DFT results

According to DFT (r2SCAN), an isolated 1.19 nm thick (111) slab of Au [Fm-3m] (5 atomic layers thick, top surface covered by an ordered oxygen overlayer at 6.8 atoms nm⁻²) (remark: partly reconstructed from the ideal cut; the adsorbed layer is unstable against desorbing as molecules) has an adsorbate height h_O measured from the film's topmost atom of 0.57 angstrom and a smallest O adatom–Au nearest-neighbour separation of 2.03 angstrom.
According to DFT (r2SCAN), a free-standing 1.12 nm thick (111) film of RuAl [Pm-3m] (13 atomic layers, both faces Al-terminated, with 6.5 O atoms/nm² adsorbed in an ordered layer on the top face) has an adsorbate height h_O measured from the film's topmost atom of 0.92 angstrom, a smallest O adatom–Al nearest-neighbour separation of 1.73 angstrom and a smallest O adatom–Ru nearest-neighbour separation of 1.95 angstrom.